First-principles data

crystal  symmetry  case  functional  remark  result  experimental value
CdHgMg  I4mm  wavelength: 300, thickness: 10  PBEsol, for the best-conducting or the mean polarisation  -  first plasmon energy Ep (best-conducting or mean polarisation) 8.02 eV  -
HfSeS2  Pm  -  r2SCAN+D4  -  ρ 6.16 g/cc; E_compound − E_competing phases 25 meV per atom  -
RbLiO  P21/m  -  r2SCAN+rVV10  -  elastic shear modulus 9 GPa; elastic modulus (E) 26 GPa  -
LuOI  P4/nmm  -  DFT-r2SCAN  -  calculated energy band gap 3.68 eV  -
AlCuSeS  Pmm2  temperature: 300, carriers: holes, doping: 19  DFT-r2SCAN  -  hole mobility μh at room temperature along the second-highest-mobility axis (AMSET) 33 cm2/V·s; Fröhlich scattering fraction for holes in the impurity-free crystal at room temperature 95 %; hole drift mobility μ computed using AMSET at a carrier density of 10¹⁹ cm⁻³ and 300 K 29 cm2/V·s; hole conductivity σp from AMSET (10¹⁹ holes/cm³, 300 K) 46 S/cm; maximum p-type thermoelectric figure of merit at room temperature (assumed κL) 0.28; valence-band deformation potential 1.3 eV  -
ReScK2O6  Fm-3m  -  DFT-r2SCAN  -  average volume per atom 12.7 Å³/atom  -
Li2ZnCl4  I-42m  -  r2SCAN+rVV10  -  ρ 2.35 g/cc; E_compound − E_competing phases 21 meV per atom; atomization energy per atom 3.26 eV/atom  -
CrSBr  Pmmn  -  r2SCAN+rVV10  -  ρ 4.09 g/cc; E_compound − E_competing phases -3 meV per atom; atomization energy per atom 3.84 eV/atom  density 4.148 g/cm³ (single crystal, 100 K, single-crystal XRD)
MgKCl3  P4/mbm  -  r2SCAN+rVV10  -  net magnetic moment μ 0.00 μ_B/atom  -
Mg2Ca2GeSi  P4mm  -  r2SCAN with independent particles and G0W0's gap, at long wavelengths  -  static birefringence Δn (IPA) 0.110; static refractive index in the independent-particle approximation 3.77  -
CsCl-type ZnYb  -  -  DFT-r2SCAN  -  calculated energy band gap 0.00 eV  -
PdNaH3  Pm-3m  -  DFT-PBEsol  -  ω_log 87.7 meV; electron–phonon coupling constant times mean square phonon energy 4472 meV²  -
CuSrLi3N2  I41md  -  DFT-r2SCAN  -  ρ 3.52 g/cc; E_compound − E_competing phases 18 meV per atom; atomization energy per atom 3.35 eV/atom  -
Ca2GeSi  Amm2  -  DFT-r2SCAN  -  net magnetic moment μ 0.00 μ_B/atom  -
PbTlBa  P3m1  -  DFT-PBEsol  -  net magnetic moment μ 0.00 μ_B/atom  -
Na5SbS4I2  Amm2  -  r2SCAN+rVV10  without LO-TO splitting  highest phonon wavenumber at q = 0 (without LO–TO splitting) 383 1/cm  -